{"compound": "Sn2ZrGeSi2N8", "space_group": "Pm, no. 6", "system": "-3% uniaxial strain along [001]", "method": "GGA-PBE", "longest distance from Ge to its first shell of neighbours [Å]": 1.905, "mean transverse strain [%]": 0.862}